First-principles data

SiSn in Fmmm, #69, neutral antisite tin on the silicon sublattice, 48-atom host supercell, Si-rich regime / HSE06 (remark: doubtful: it includes the strain energy of another functional's geometry) / formation energy -0.68 eV